A sheet of CdAt2 (space group R-3m) (4 layers) was studied in rVV10, where its conduction-band effective mass equals 0.12 m_0. The (10-11) surface of RhCo4 (space group R-3m) (8.8 Å film) was studied in PBEsol+DMFT, where its maximum long-time d-shell magnetic moment in the paramagnetic phase equals 1.374 Bohr magnetons, its highest instantaneous on-site magnetic moment of the d electrons equals 1.816 Bohr magnetons and its mass enhancement m*/m equals 2.617. Within HSE06, ZrV3Mo2N6 (space group P3m1) is found to have a density of electronic states g(E) within roughly 0.4 eV on either side of the Fermi level of 0.364 states/eV per atom, a G_VRH of 196.0 GPa, a VRH Young's modulus of 495.0 GPa, a c11 of 526.4 GPa, a c12 of 234.0 GPa and a c13 of 216.1 GPa. the CaBiO2I(110) surface (space group Cmcm) (5.2-Å-thick slab) was studied in r²SCAN+rVV10, where its calculated lowest direct band-gap energy E_dir equals 3.758 eV.